We ran LDA on wurtzite AlN alloyed with B at 8.33% of the cation sites ((0001) film at +1% biaxial strain, one quasi-random Al44B4N48 cell, single domain) (remark: the same calculation in r2SCAN+rVV10 missed its lab check) and found that its out-of-plane d33,f of a substrate-clamped film is 5.11 pm/V. We ran PBEsol on HfO2:Mg (Pca2₁, 3.12% cation-site substitution, 1.56% of O sites vacant for charge balance) ((111) film at -1% biaxial strain, one quasi-random Hf31MgO63 cell, single domain, axis 1 the long one and 3 along the polarization as counted from fluorite) (remark: not checked against measurements) and found that its out-of-plane d33,f of a substrate-clamped film is -2.06 pm/V. We ran r2SCAN+rVV10 on Zn-Si co-doped wurtzite AlN with 8.33% Zn and 8.33% Si on the cation sites ((0001) film at 0% biaxial strain, one quasi-random Al40Zn4Si4N48 cell, single domain) (remark: this method missed its lab check) and found that its out-of-plane d33,f of a substrate-clamped film is 3.67 pm/V. We ran PBEsol on wurtzite Al0.75Sc0.25N with B on 8.33% of the cation sites ((0001) film at -1% biaxial strain, one quasi-random Al32Sc12B4N48 cell, single domain) (remark: the same calculation in r2SCAN+rVV10 missed its lab check) and found that its out-of-plane d33,f of a substrate-clamped film is 8.52 pm/V. When wurtzite AlN with La on 33.3% of the cation sites ((0001) film at -2% biaxial strain, one quasi-random Al32La16N48 cell, single domain) is calculated with LDA (remark: the same calculation in r2SCAN+rVV10 missed its lab check), the out-of-plane d33,f of a substrate-clamped film is 3.80 pm/V. We ran LDA on wurtzite AlN with Ca on 8.33% of the cation sites and Hf on 8.33% of the cation sites ((0001) film at +2% biaxial strain, one quasi-random Al40Ca4Hf4N48 cell, single domain) (remark: the same calculation in r2SCAN+rVV10 missed its lab check) and found that its out-of-plane d33,f of a substrate-clamped film is 11.08 pm/V. When wurtzite AlN with Ca on 16.7% of the cation sites and Zr on 16.7% of the cation sites ((0001) film at -1% biaxial strain, one quasi-random Al32Ca8Zr8N48 cell, single domain) is calculated with r2SCAN+rVV10 (remark: this method missed its lab check), the out-of-plane d33,f of a substrate-clamped film is 6.69 pm/V. When polar orthorhombic (Pca21) HfO2 with Sr on 3.12% of the cation sites and compensating vacancies on 1.56% of the O sites ((111) film at -1% biaxial strain, one quasi-random Hf31SrO63 cell, single domain, axis 1 the long one and 3 along the polarization as counted from fluorite) is calculated with LDA (remark: not checked against measurements), the out-of-plane d33,f of a substrate-clamped film is -2.44 pm/V. We ran r2SCAN on Hf0.5Zr0.5O2:Ca (Pca2₁, 6.25% cation-site substitution, 3.12% of O sites vacant for charge balance) ((001) film at -2% biaxial strain, one quasi-random Hf15Zr15Ca2O62 cell, single domain, axis 1 the long one and 3 along the polarization as counted from fluorite) (remark: not checked against measurements) and found that its out-of-plane d33,f of a substrate-clamped film is -1.12 pm/V. When HfO2:Al (Pca2₁, 6.25% cation-site substitution, 1.56% of O sites vacant for charge balance) ((001) film at -1% biaxial strain, one quasi-random Hf30Al2O63 cell, single domain, axis 1 the long one and 3 along the polarization as counted from fluorite) is calculated with r2SCAN (remark: not checked against measurements), the out-of-plane d33,f of a substrate-clamped film is -2.89 pm/V. We ran PBEsol on polar orthorhombic (Pca21) ZrO2 with Ca on 3.12% of the cation sites and compensating vacancies on 1.56% of the O sites ((001) film at +2% biaxial strain, one quasi-random Zr31CaO63 cell, single domain, axis 1 the long one and 3 along the polarization as counted from fluorite) (remark: not checked against measurements) and found that its out-of-plane d33,f of a substrate-clamped film is -6.16 pm/V. We ran r2SCAN+rVV10 on Zn-Hf co-doped wurtzite GaN with 8.33% Zn and 8.33% Hf on the cation sites ((0001) film at -2% biaxial strain, one quasi-random Ga40Zn4Hf4N48 cell, single domain) (remark: this method missed its lab check) and found that its out-of-plane d33,f of a substrate-clamped film is 2.11 pm/V. We ran PBEsol on polar orthorhombic HfO2 (space group Pca2₁) ((111) film at +1% biaxial strain, single domain, axis 1 the long one and 3 along the polarization as counted from fluorite) (remark: not checked against measurements) and found that its out-of-plane d33,f of a substrate-clamped film is -1.37 pm/V. When HfO2:Gd (Pca2₁, 6.25% cation-site substitution, 1.56% of O sites vacant for charge balance) ((111) film at -1% biaxial strain, one quasi-random Hf30Gd2O63 cell, single domain, axis 1 the long one and 3 along the polarization as counted from fluorite) is calculated with r2SCAN (remark: not checked against measurements), the out-of-plane d33,f of a substrate-clamped film is -2.83 pm/V. When Hf0.5Zr0.5O2:Ba (Pca2₁, 3.12% cation-site substitution, 1.56% of O sites vacant for charge balance) ((001) film at -3% biaxial strain, one quasi-random Zr16Hf15BaO63 cell, single domain, axis 1 the long one and 3 along the polarization as counted from fluorite) is calculated with LDA (remark: not checked against measurements; functionals disagree widely), the out-of-plane d33,f of a substrate-clamped film is -2.45 pm/V. When Pca2₁ ZrO2 with 12.5% Ga on cation sites and 6.25% F on anion sites (stress-free, one quasi-random Zr28Ga4O60F4 cell, single domain, axis 1 the long one and 3 along the polarization as counted from fluorite) is calculated with LDA (remark: not checked against measurements; functionals disagree widely), the d33,f piezo coefficient of a clamped thin film (c-axis direction) is -4.84 pm/V. When polar orthorhombic (Pca21) ZrO2 ((001) film at -1% biaxial strain, single domain, axis 1 the long one and 3 along the polarization as counted from fluorite) is calculated with LDA (remark: not checked against measurements), the out-of-plane d33,f of a substrate-clamped film is -3.82 pm/V. We ran PBEsol on ZrO2:Ga (Pca2₁, 6.25% cation-site substitution, 1.56% of O sites vacant for charge balance) ((001) film at +2% biaxial strain, one quasi-random Zr30Ga2O63 cell, single domain, axis 1 the long one and 3 along the polarization as counted from fluorite) (remark: not checked against measurements) and found that its out-of-plane d33,f of a substrate-clamped film is -5.46 pm/V. We ran r2SCAN on wurtzite AlN with Mg on 8.33% of the cation sites and Ti on 8.33% of the cation sites ((0001) film at +2% biaxial strain, one quasi-random Al40Mg4Ti4N48 cell, single domain) (remark: the same calculation in r2SCAN+rVV10 missed its lab check) and found that its out-of-plane d33,f of a substrate-clamped film is 9.03 pm/V. When polar orthorhombic (Pca21) Hf0.5Zr0.5O2 with Ce on 6.25% of the cation sites ((111) film at +1% biaxial strain, one quasi-random Hf15Zr15Ce2O64 cell, single domain, axis 1 the long one and 3 along the polarization as counted from fluorite) is calculated with r2SCAN+rVV10 (remark: not checked against measurements), the out-of-plane d33,f of a substrate-clamped film is -2.22 pm/V. When Hf0.5Zr0.5O2:Be (Pca2₁, 3.12% cation-site substitution, 1.56% of O sites vacant for charge balance) ((001) film at 0% biaxial strain, one quasi-random Zr16Hf15BeO63 cell, single domain, axis 1 the long one and 3 along the polarization as counted from fluorite) is calculated with r2SCAN (remark: not checked against measurements), the out-of-plane d33,f of a substrate-clamped film is -3.24 pm/V. We ran PBEsol on wurtzite ZnO with Be on 8.33% of the cation sites ((0001) film at -1% biaxial strain, one quasi-random Zn44Be4O48 cell, single domain) (remark: the same calculation in r2SCAN+rVV10 missed its lab check) and found that its out-of-plane d33,f of a substrate-clamped film is 4.40 pm/V. We ran LDA on the polar Pca2₁ phase of ZrO2 with 6.25 cat.% Al and 6.25 cat.% Ta ((001) film at 0% biaxial strain, one quasi-random Zr28Al2Ta2O64 cell, single domain, axis 1 the long one and 3 along the polarization as counted from fluorite) (remark: not checked against measurements) and found that its out-of-plane d33,f of a substrate-clamped film is -4.89 pm/V. We ran r2SCAN on HfO2:La (Pca2₁, 6.25% cation-site substitution, 1.56% of O sites vacant for charge balance) ((001) film at -1% biaxial strain, one quasi-random Hf30La2O63 cell, single domain, axis 1 the long one and 3 along the polarization as counted from fluorite) (remark: not checked against measurements) and found that its out-of-plane d33,f of a substrate-clamped film is -2.71 pm/V. We ran r2SCAN+rVV10 on Mg-Zr co-doped wurtzite AlN with 16.7% Mg and 16.7% Zr on the cation sites ((0001) film at -1% biaxial strain, one quasi-random Al32Mg8Zr8N48 cell, single domain) (remark: this method missed its lab check) and found that its out-of-plane d33,f of a substrate-clamped film is 8.02 pm/V. We ran r2SCAN on polar orthorhombic (Pca21) ZrO2 with La on 12.5% of the cation sites and compensating vacancies on 3.12% of the O sites ((111) film at 0% biaxial strain, one quasi-random Zr28La4O62 cell, single domain, axis 1 the long one and 3 along the polarization as counted from fluorite) (remark: not checked against measurements; the polar phase is strongly distorted) and found that its out-of-plane d33,f of a substrate-clamped film is -0.25 pm/V. We ran r2SCAN on Hf0.5Zr0.5O2:Mg (Pca2₁, 6.25% cation-site substitution, 3.12% of O sites vacant for charge balance) ((111) film at +2% biaxial strain, one quasi-random Hf15Zr15Mg2O62 cell, single domain, axis 1 the long one and 3 along the polarization as counted from fluorite) (remark: not checked against measurements) and found that its out-of-plane d33,f of a substrate-clamped film is 3.65 pm/V. We ran PBEsol on HfO2:Sr (Pca2₁, 6.25% cation-site substitution, 3.12% of O sites vacant for charge balance) ((111) film at +2% biaxial strain, one quasi-random Hf30Sr2O62 cell, single domain, axis 1 the long one and 3 along the polarization as counted from fluorite) (remark: not checked against measurements; the polar phase is strongly distorted) and found that its out-of-plane d33,f of a substrate-clamped film is 2.27 pm/V. We ran LDA on cerium-doped Hf0.5Zr0.5O2 in the polar Pca2_1 phase, Ce on 12.5% of cation sites ((111) film at +2% biaxial strain, one quasi-random Hf14Zr14Ce4O64 cell, single domain, axis 1 the long one and 3 along the polarization as counted from fluorite) (remark: not checked against measurements) and found that its out-of-plane d33,f of a substrate-clamped film is -0.42 pm/V. When ZrO2:Ba (Pca2₁, 6.25% cation-site substitution, 3.12% of O sites vacant for charge balance) ((111) film at -2% biaxial strain, one quasi-random Zr30Ba2O62 cell, single domain, axis 1 the long one and 3 along the polarization as counted from fluorite) is calculated with PBEsol (remark: not checked against measurements), the out-of-plane d33,f of a substrate-clamped film is -16.48 pm/V. We ran PBEsol on Hf0.5Zr0.5O2:Sr (Pca2₁, 3.12% cation-site substitution, 1.56% of O sites vacant for charge balance) ((001) film at -2% biaxial strain, one quasi-random Zr16Hf15SrO63 cell, single domain, axis 1 the long one and 3 along the polarization as counted from fluorite) (remark: not checked against measurements) and found that its out-of-plane d33,f of a substrate-clamped film is -2.25 pm/V. When wurtzite Al0.67Sc0.33N alloyed with La at 16.7% of the cation sites ((0001) film at 0% biaxial strain, one quasi-random Al24Sc16La8N48 cell, single domain) is calculated with r2SCAN+rVV10 (remark: this method missed its lab check), the out-of-plane d33,f of a substrate-clamped film is 10.56 pm/V.